Computed values

With GGA-PBE, we obtain for Sb$_{Ge}$ in Cd$_2$Zn$_2$SiGeS$_8$ (C2/m, no. 12) (substituted fraction x = 1/4) (remark: doubtful: the moment doesn't fit the electron count, so bands are partly filled on this k-mesh) a net spin moment of the cell of 0.750 μB and a largest spin moment on one atom of 0.091 μB.